Computed values

We ran r²SCAN+D3(BJ) on rhombohedral Se2Te [No. 166] and found that its volume per atom is 27.9 Å3/atom.
We ran MACE-MPA-0 (machine-learned potential) on monoclinic AuCl2IK4 [No. 10] and found that its volume per atom is 37.4 Å3/atom.
When tetragonal magnesium boron nitride [No. 123] is calculated with DD-r²SCANH, the calculated smallest direct gap is 2.153 eV.
When tetragonal La2PSb [No. 123] is calculated with LDA+U, the density of electronic states g(E) within roughly 0.2 eV on either side of the Fermi level is 0.123 states/eV per atom.
We ran vdW-DF3-opt2 on trigonal Cl6Cs2LiRh [No. 164] (remark: doubtful) and found that its electron effective mass is 1.79 m_0.
We ran DFT-LDA on SrMnRuP2 [I-4m2] (remark: not the ground state) and found that its density of electronic states g(E) within roughly 0.2 eV on either side of the Fermi level is 0.784 states/eV per atom, its spin polarization near the Fermi level is -8.54 % and its largest local spin magnetic moment μ_spin is 0.135 Bohr magnetons.
When Ta5V2 [R-3m] is calculated with PET-OMAD-S (machine-learned potential), the ΔH_f is 0.03 eV per atom.
We ran HISS on rhombohedral In2SY2 [No. 166] and found that its volume per atom is 26.4 Å3/atom.
When monoclinic NbNiPt [No. 15] (+4.5% biaxial (001) strain at constant perpendicular cell length) is calculated with r²SCAN+SOC, the calculated bandgap energy is 0.00 eV.
We ran MACE-MPA-0 (machine-learned potential) on monoclinic Ag2GeHgSe2Te2 [No. 5] and found that its volume per atom is 30.4 Å3/atom.
We ran hybrid DFT (HSE06) on La6InPb3 [Pmm2] (remark: doubtful: it relaxed to a cell whose proportions differ from the given one's by over 8%) and found that its calculated bandgap energy is 0.00 eV.
When cubic BiInSn [No. 216] is calculated with DFT (PBEsol), the ΔH_f is 0.10 eV per atom.